Crystal, Space group, Functional, Formation energy [eV/atom]
PbZn4SSe4, R3m, r2SCAN, -0.7